Calculated properties

Crystal	Space group	System	expt.	Functional	Remark	Result
ScPtGe	Pnma	(001) surface, 14.8 Å film	-	HSE03	-	calculated band gap 0.0 eV
chalcopyrite CdSiAs₂	-	cadmium-site germanium, 1 in 10	undoped CdSiAs2 (I-42d): band gap 1.6 eV	HSE06 hybrid DFT	-	calculated widest gap near the Fermi level 0.706 eV; calculated gap between filled and empty levels 0.706 eV
TaNi2Ga	Fm-3m	(110) surface, 6.3 Å film	-	HSE06 hybrid DFT	-	work function 4.5 eV
monoclinic SbSe₂	No. 12	2D form, 1 layer	-	rev-vdW-DF2	-	mean electron effective mass 0.32 electron masses
Ag2SnSe2Te	Cmc21	-	-	r2SCAN+SOC	-	calculated band gap 0.2 eV
wurtzstannite SnZnCu₂S₄	-	-	-	HISS	-	calculated gap between filled and empty levels 1.722 eV
TiPdGe	P-6m2	-	-	revTPSS	-	density of states within about 0.4 eV of the Fermi level 0.623 states/eV per atom
spinel ZnGa2O4	Fd-3m	Ti substituting for Zn, 1 in 4	-	DFT (PBEsol)	doubtful: the moment doesn't fit the electron count, so bands are partly filled on this k-mesh	calculated widest gap near the Fermi level 2.477 eV; calculated gap between filled and empty levels 0.000 eV
rhombohedral CrMoF₆ (chromium molybdenum fluoride)	No. 148	neutral missing molybdenum atom, 32-atom cell	-	r2SCAN+rVV10	-	calculated widest gap near the Fermi level 1.339 eV; calculated gap between filled and empty levels 0.049 eV
ZnIn2SiN4	I-42m	-	-	r2SCAN meta-GGA	-	volume 13 Å³ per atom
TiVO₄ (titanium vanadium oxide)	-	(010) thin film, about 8 Å thick ({100} on the underlying tetragonal axes)	-	HSE06 hybrid DFT	doubtful	ionization potential 5.7 eV
monoclinic La₅P₄S	No. 12	phosphorus-site arsenic (site 1 of 2), 1 in 12	-	r2SCAN meta-GGA	-	density of states within about 0.4 eV of the Fermi level 0.232 states/eV per atom